Task: estimate the r²SCAN result for B6 Fe5 (131) (Cmmm).
Answer: electron work function 4.98 eV

Q: What does r²SCAN give for Al3 Au1 Hf2 (12-32) (R-3m)?
A: The electron work function is 4.06 eV.

Task: estimate the r²SCAN result for Al1 Er1 Mn1 (110) (Imma).
Answer: electron work function 3.63 eV

Q: What does r²SCAN give for the (11-22) surface of Hf5Ge3N (P63/mcm)?
A: The electron work function is 3.79 eV.

Q: What does r²SCAN give for PtS-type platinum monoxide (210)?
A: The electron work function is 5.80 eV.

Q: What does r²SCAN give for Fe13 Pb2 (010) (P-1)?
A: The electron work function is 4.24 eV.

Q: What does r²SCAN give for Te4 Zr1 (110) (P4/mcc)?
A: The electron work function is 4.59 eV.

Task: estimate the r²SCAN+rVV10 result for the (201) surface of SmNi2Sb2 (P4/nmm) (no spin).
Answer: electron work function 4.01 eV